trigonal SSeZn2 (P3m1, #156) / RS-DDH / calculated minimum direct energy gap: 2.689 eV